First-principles data

Crystal & Space group & Method & Result \\
\hline
Ba2CuSi2O7 & P-421m & r²SCAN & electron occupation of the 2p subshell per oxygen atom 5.3; barycentre of the filled part of the O 2p band referenced to the valence band edge Ev -2.90 eV \\
BaSrHfNbO6 & F-43m & r²SCAN & electron occupation of the 5p subshell per barium atom 5.9; mean energy of the filled barium 5p states measured from the Fermi level -14.25 eV; electron occupation of the 5d subshell per hafnium atom 1.9; mean energy of the filled hafnium 5d states measured from the Fermi level -6.34 eV; electron occupation of the 4d subshell per niobium atom 2.8; mean energy of the filled niobium 4d states measured from the Fermi level -5.92 eV \\
GaPd6La2 & P-3m1 & r²SCAN & electron occupation of the 4s subshell per gallium atom 1.2; mean energy of the filled gallium 4s states measured from the Fermi level -7.12 eV; electron occupation of the 4p subshell per gallium atom 2.0; mean energy of the filled gallium 4p states measured from the Fermi level -3.57 eV \\
ZnAg3 & I4/mmm & r²SCAN & electron occupation of the 4d subshell per silver atom 9.9; mean energy of the filled silver 4d states measured from the Fermi level -5.04 eV; electron occupation of the 3d subshell per zinc atom 10; mean energy of the filled zinc 3d states measured from the Fermi level -7.71 eV \\
LaGe3 & Cmcm & r²SCAN & electron occupation of the 5d subshell per lanthanum atom 2.2; mean energy of the filled lanthanum 5d states measured from the Fermi level -2.43 eV; electron occupation of the 4f subshell per lanthanum atom 0.2; mean energy of the filled lanthanum 4f states measured from the Fermi level -1.58 eV; electron occupation of the 4s subshell per germanium atom 1.4; mean energy of the filled germanium 4s states measured from the Fermi level -8.09 eV \\
FeCeGe3 & I4mm & r²SCAN & electron occupation of the 5d subshell per cerium atom 2.3; mean energy of the filled cerium 5d states measured from the Fermi level -3.12 eV; electron occupation of the 4f subshell per cerium atom 1.2; mean energy of the filled cerium 4f states measured from the Fermi level -0.44 eV; electron occupation of the 3d subshell per iron atom 7.0; mean energy of the filled iron 3d states measured from the Fermi level -2.03 eV \\
UIn2Ra3O9 & P-3m1 & r²SCAN & electron occupation of the 5f subshell per uranium atom 2.5; barycentre of the filled part of the U 5f band referenced to the valence band edge Ev -2.39 eV; electron occupation of the 2p subshell per oxygen atom 4.9; barycentre of the filled part of the O 2p band referenced to the valence band edge Ev -1.96 eV \\
NiTa14 & P4_2/mnm & r²SCAN & electron occupation of the 5d subshell per tantalum atom 4.0; mean energy of the filled tantalum 5d states measured from the Fermi level -1.94 eV; electron occupation of the 3d subshell per nickel atom 8.7; mean energy of the filled nickel 3d states measured from the Fermi level -2.47 eV \\
C2H8NNaO6P2 & P-1 & r²SCAN+rVV10 & electron occupation of the 2p subshell per nitrogen atom 3.9; barycentre of the filled part of the N 2p band referenced to the valence band edge Ev -6.69 eV; electron occupation of the 1s subshell per hydrogen atom 0.5; barycentre of the filled part of the H 1s band referenced to the valence band edge Ev -5.76 eV \\
Mn5Ca3Cl16 & Cm & r²SCAN+U+rVV10 & electron occupation of the 3d subshell per manganese atom 5.2; barycentre of the filled part of the Mn 3d band referenced to the valence band edge Ev -2.67 eV; electron occupation of the 3p subshell per chlorine atom 5.7; barycentre of the filled part of the Cl 3p band referenced to the valence band edge Ev -2.19 eV \\
InBiS2 & C2/c & r²SCAN+rVV10 & electron occupation of the 5p subshell per indium atom 1.6; electron occupation of the 3p subshell per sulfur atom 4.7; mean energy of the filled sulfur 3p states measured from the Fermi level -3.12 eV \\
LaY2Au6 & Immm & r²SCAN & electron occupation of the 5d subshell per gold atom 9.6; mean energy of the filled gold 5d states measured from the Fermi level -4.77 eV \\
PtRhTa & Imm2 & r²SCAN & electron occupation of the 5d subshell per tantalum atom 3.8; mean energy of the filled tantalum 5d states measured from the Fermi level -3.01 eV; electron occupation of the 4d subshell per rhodium atom 8.3; mean energy of the filled rhodium 4d states measured from the Fermi level -2.62 eV; electron occupation of the 5d subshell per platinum atom 8.9; mean energy of the filled platinum 5d states measured from the Fermi level -3.86 eV \\
ScZrFeNi & F-43m & r²SCAN & electron occupation of the 3d subshell per scandium atom 1.9; mean energy of the filled scandium 3d states measured from the Fermi level -1.98 eV; electron occupation of the 4d subshell per zirconium atom 3.2; mean energy of the filled zirconium 4d states measured from the Fermi level -2.20 eV; electron occupation of the 3d subshell per iron atom 7.0; mean energy of the filled iron 3d states measured from the Fermi level -1.46 eV \\
UCa4N4 & C2/m & r²SCAN & electron occupation of the 6d subshell per uranium atom 2.0; barycentre of the filled part of the U 6d band referenced to the valence band edge Ev -3.23 eV; electron occupation of the 5f subshell per uranium atom 2.7; barycentre of the filled part of the U 5f band referenced to the valence band edge Ev -1.36 eV; electron occupation of the 2p subshell per nitrogen atom 4.4; barycentre of the filled part of the N 2p band referenced to the valence band edge Ev -2.42 eV \\
Y4O & C2/c & r²SCAN+rVV10 & electron occupation of the 4d subshell per yttrium atom 1.8; mean energy of the filled yttrium 4d states measured from the Fermi level -1.12 eV; electron occupation of the 2p subshell per oxygen atom 4.8; mean energy of the filled oxygen 2p states measured from the Fermi level -5.74 eV \\
Cu3TeS & P21/m & r²SCAN+rVV10 & electron occupation of the 3d subshell per copper atom 9.7; mean energy of the filled copper 3d states measured from the Fermi level -2.63 eV; electron occupation of the 5s subshell per tellurium atom 1.8; mean energy of the filled tellurium 5s states measured from the Fermi level -12.00 eV; electron occupation of the 5p subshell per tellurium atom 4.7; mean energy of the filled tellurium 5p states measured from the Fermi level -3.75 eV \\
Cr5Ir & Cmmm & r²SCAN & electron occupation of the 3d subshell per chromium atom 5.0; mean energy of the filled chromium 3d states measured from the Fermi level -2.46 eV; electron occupation of the 5d subshell per iridium atom 8.0; mean energy of the filled iridium 5d states measured from the Fermi level -3.55 eV \\
copper zinc tin sulphide & I-42m & r²SCAN & electron occupation of the 3d subshell per copper atom 9.7; barycentre of the filled part of the Cu 3d band referenced to the valence band edge Ev -1.90 eV; electron occupation of the 3d subshell per zinc atom 10; barycentre of the filled part of the Zn 3d band referenced to the valence band edge Ev -7.43 eV; electron occupation of the 5s subshell per tin atom 1.2; barycentre of the filled part of the Sn 5s band referenced to the valence band edge Ev -9.25 eV \\
La2FeGa10 & I4/mmm & r²SCAN & electron occupation of the 4s subshell per gallium atom 1.0; mean energy of the filled gallium 4s states measured from the Fermi level -6.96 eV; electron occupation of the 4p subshell per gallium atom 2.1; mean energy of the filled gallium 4p states measured from the Fermi level -3.74 eV \\
Y6ZnSn2 & P-62m & r²SCAN & electron occupation of the 5p subshell per tin atom 3.3; mean energy of the filled tin 5p states measured from the Fermi level -1.96 eV \\
NiAg2Ba2O2Se2 & I4/mmm & r²SCAN & electron occupation of the 2p subshell per oxygen atom 5.3; barycentre of the filled part of the O 2p band referenced to the valence band edge Ev -2.23 eV; electron occupation of the 4p subshell per selenium atom 5.1; barycentre of the filled part of the Se 4p band referenced to the valence band edge Ev -2.42 eV \\
C18H32N8O2 & P-1 & r²SCAN+rVV10 & electron occupation of the 2p subshell per nitrogen atom 3.4; barycentre of the filled part of the N 2p band referenced to the valence band edge Ev -4.06 eV \\
Bi3Fe2La7 & Cmmm & r²SCAN+rVV10 & electron occupation of the 6s subshell per bismuth atom 1.6; mean energy of the filled bismuth 6s states measured from the Fermi level -10.81 eV; electron occupation of the 6p subshell per bismuth atom 3.7; mean energy of the filled bismuth 6p states measured from the Fermi level -2.39 eV \\
Sr3AtO6 & R-3 & r²SCAN & electron occupation of the 6p subshell per astatine atom 1.8; mean energy of the filled astatine 6p states measured from the Fermi level -5.78 eV; electron occupation of the 2p subshell per oxygen atom 5.1; mean energy of the filled oxygen 2p states measured from the Fermi level -2.45 eV \\
BiSn2Ba & Cmcm & r²SCAN+rVV10 & electron occupation of the 6s subshell per bismuth atom 1.8; mean energy of the filled bismuth 6s states measured from the Fermi level -10.60 eV; electron occupation of the 6p subshell per bismuth atom 3.6; mean energy of the filled bismuth 6p states measured from the Fermi level -2.19 eV \\
CsLaSn2Br8 & P-1 & r²SCAN+rVV10 & electron occupation of the 5p subshell per cesium atom 6.0; barycentre of the filled part of the Cs 5p band referenced to the valence band edge Ev -7.10 eV; electron occupation of the 5d subshell per lanthanum atom 1.6; electron occupation of the 4f subshell per lanthanum atom 0.2; barycentre of the filled part of the La 4f band referenced to the valence band edge Ev -1.34 eV; electron occupation of the 5s subshell per tin atom 1.9 \\
Rh2Mg3Ba & P6/mmm & r²SCAN & electron occupation of the 5p subshell per barium atom 6.0; mean energy of the filled barium 5p states measured from the Fermi level -13.88 eV; electron occupation of the 4d subshell per rhodium atom 9.1; mean energy of the filled rhodium 4d states measured from the Fermi level -1.71 eV \\
Ce2CoNi2 & C2/m & r²SCAN & electron occupation of the 5d subshell per cerium atom 2.8; mean energy of the filled cerium 5d states measured from the Fermi level -2.56 eV; electron occupation of the 4f subshell per cerium atom 1.1; mean energy of the filled cerium 4f states measured from the Fermi level -1.31 eV; electron occupation of the 3d subshell per cobalt atom 7.8; mean energy of the filled cobalt 3d states measured from the Fermi level -2.01 eV \\
Sn4GaMg & P2_1/c & r²SCAN & electron occupation of the 4s subshell per gallium atom 1.4; mean energy of the filled gallium 4s states measured from the Fermi level -5.52 eV; electron occupation of the 4p subshell per gallium atom 2.0; mean energy of the filled gallium 4p states measured from the Fermi level -3.82 eV; electron occupation of the 5s subshell per tin atom 1.6; mean energy of the filled tin 5s states measured from the Fermi level -6.73 eV \\
Fr6At2Br3 & C2/m & r²SCAN+rVV10 & electron occupation of the 6p subshell per astatine atom 5.7; mean energy of the filled astatine 6p states measured from the Fermi level -3.74 eV; electron occupation of the 4p subshell per bromine atom 5.8; mean energy of the filled bromine 4p states measured from the Fermi level -4.54 eV \\
Sr2CaCu & Cmcm & r²SCAN & electron occupation of the 3d subshell per copper atom 9.9; mean energy of the filled copper 3d states measured from the Fermi level -2.84 eV \\